beta-Ga2O3 (C2/m), Sr on Ga's site, charge +2, spin 3/2, on the Ga site with 6 O at a mean 2.00 Å, about Cs symmetry, nucleus: O with 2 Ga at 1.87 Å and 1 Sr at 2.34 Å, 3.82 Å from the atom with the most spin by DD-PBE0 on HSE06 geometries (remark: a lower, rearranged state exists; a state with opposed spins is lower; the ground state is unsure; the sign means little, as η is near 1) => quadrupole coupling eQVzz/h of ¹⁷O -7.24 MHz
lone Pd adatom on the H-terminated diamond(111) surface, one H per top-layer C atom by r2SCAN+rVV10 (remark: this method missed its lab check on metal adatoms) => adsorption energy from the free atom (negative if bound) -1.131 eV
GaN:Mg,W (37.5 and 12.5 cat%, respectively), layered hexagonal structure with the layers fixed flat, no applied stress, one SQS realization with cell contents Ga₂₄Mg₁₈W₆N₄₈ by DFT (LDA) (remark: not checked against measurements; an electronic state is unsure) => energy relative to the wurtzite phase 101.5 meV per formula unit
bare Rh(111), surface Rh atom (bonded to 9 Rh, and to C of the adsorbate; level with the adsorbate-free surface's top heavy atom; one of 3 alike) beside intact adsorbed CH3, coverage 1.01 per nm² by PBEsol ΔSCF on r2SCAN+rVV10 geometries => core-level Rh 3d5/2 binding energy (from the Fermi level, calibrated to one measured line) 306.94 eV, core-level Rh 3d5/2 binding-energy shift (relative to the substrate's own line) -0.27 eV
cubic IrAl (No. 221), Os diffusing by the vacancy mechanism, initial configuration Os on Al site plus V(Al), ground-state pair has Os shifted to the Ir site by RPBE on r2SCAN geometries (remark: not checked against measurements; an upper bound; activation energies built on it missed their lab check) => migration barrier (in all three dimensions) 2.02 eV, top of the highest hop in which the guest moves (above the lowest guest-vacancy pair) 1.80 eV
otherwise hydrogen-terminated Ge(001) 2x1 surface, reaction SiH2Cl2(g) → SiH2Cl* + Cl* (dissociative adsorption; SiH2Cl goes to the Ge atom and Cl to the Ga atom) at the two atoms of one dimer (bare Ge and bare Ga), periodic surface cell, 2.56 nm² by r2SCAN+rVV10 => Si-Ge distance at the transition state (a bond that the reaction forms) 2.76 Å, Cl-Ga distance at the transition state (a bond that the reaction forms) 2.48 Å, Si-Cl distance at the transition state (a bond that the reaction breaks) 2.23 Å, lower bound on the transition state's imaginary frequency 101 cm-1
hexagonal palladium silicide (No. 189), Mg diffusing by the vacancy mechanism, substitutional on the Pd site, paired with V_Pd by DFT-r2SCAN => Bader charge of Mg (at the transition state) 1.63 e, magnetic moment of Mg (at the transition state) 0 μB, relaxation volume (at the transition state) 9.0 Å³, shortest Mg-Pd distance (at the transition state) 2.71 Å, shortest Mg-Si distance (at the transition state) 2.74 Å
surface-hydroxylated m-ZrO₂(1̄11) (4.5 OH_br/nm²), Cl atom (in Cl2Hf; bonded to Hf) of the adsorbed product of the step O-H* + O-HfCl3* → (O)2HfCl2* + HCl (earlier: HfCl4 binds at O-H and loses Cl as HCl), surface coverage 0.75 nm⁻² by r2SCAN on r2SCAN+rVV10 geometries (remark: the product may have lower forms) => Bader charge of Cl (ground state) -0.67 e, Bader charge of Cl (with the core hole, counting its charge) 0.09 e, adsorbate's gain of Bader electrons with the core hole (which overstates the charge transfer) 0.24
4H-silicon carbide (No. 186), complex formed by the C self-interstitial and an Al atom occupying a Si lattice site, 4H polytype, charge +3, Cs symmetry, local vibrational mode: the 6th highest of 7 found about its light atoms, mostly of atoms other than the defect's C and Al, in a phonon gap by DFT-r2SCAN (remark: its lab check passed, but had no case like this; further local modes may be missing) => harmonic wavenumber 657 cm-1
a-HfO₂ terminated by OH at an areal density of 6.7 nm⁻², band of the antisymmetric Hf-O stretch of OH bonded to two Hf (mixed with the Hf-O stretch of O bonded to two Hf; the lower in wavenumber of 2 such; 2 modes per cell) at the reacting site after the step O-HfCl3* + H2O → O-HfCl2(OH)* + HCl (earlier: HfCl4 binds at O-H and loses Cl as HCl), supercell cross-section 1.2 nm² by DFT-PBEsol (remark: one small patch, and a learned potential made the glass; the product may have lower forms) => mean length of the stretching bonds 2.152 Å
AlN(0001) with 3/4 ML of F (1 ML = one per top-layer Al atom), surface Al atom (bonded to 3 N; 2.1 Å below the adsorbate-free surface's top heavy atom) beside intact adsorbed pyridine, surface coverage 1.00 nm⁻² by PBEsol ΔSCF on r2SCAN+rVV10 geometries (remark: its lab check passed, but had no case like this; the slab has an unscreened polarization field; the slab's own field lowers the top's lines by roughly 0.55 eV against the substrate's; a bond of the surface opens) => core-level Al 2p3/2 binding-energy shift (relative to the substrate's own line) 0.50 eV
single Ir adatom on monolayer h-BN under 3% of biaxial tension by rev-vdW-DF2 (remark: the same calculation in r2SCAN+rVV10 missed its lab check on metal adatoms; functionals disagree on its spin) => adsorption energy from the free atom (negative if bound) -1.527 eV
aqueous [Fe(CN)₂(H₂O)₄]⁺/[Fe(CN)₂(H₂O)₄] redox couple, ligand, in any protonation state: cyanide by LC-ωPBE-D3(BJ)/SMD//B3LYP-D4 with no outer waters and a literature proton hydration energy (remark: the same calculation in ωB97M-V/SMD missed its lab check; the method's mean absolute error on like measurements is 0.44 V) => standard reduction potential vs SHE 1.29 V
TiN (Fm-3m), cleavage through a sheet of Sc on Ti sites in the (100) plane, 2.79 Sc per nm² or 1 per 4 primitive cells of the plane, neutral cell, cut between atomic planes 2.12 Å apart, with Ti and N outermost on both sides by RPBE on rescaled r2SCAN geometries (remark: not checked against measurements) => change in the rigid work of separation per Sc atom (from the pure crystal's) -0.38 eV, peak traction (in rigid separation, estimated at r2SCAN's peak opening) 25.0 GPa, relative change in the peak traction (from the pure crystal's, estimated at r2SCAN's peak opening) -7.1 %
gas-phase protolysis Ru(CH3)Cp(CO)2 + HBr → RuCpBr(CO)2 + CH4 by ωB97X-D3(BJ) => transition-state entropy at 298 K and 1 bar (relative to the separated reactants, singlet path, step 1 of 2) -139.5 J/(mol K), zero-point contribution to the transition-state enthalpy (relative to the separated reactants, singlet path, step 1 of 2) -1.3 kJ/mol
zinc blende ZnTe, Ge atom occupying a Zn lattice site, net magnetization 0 μB (q = +2), 1 μB (q = +1) by DFT-HSE06 => mass-weighted displacement ΔQ between the charge states (+2/+1) 3.25 amu^½ Å, largest displacement of an atom between the charge states (+2/+1) 0.12 Å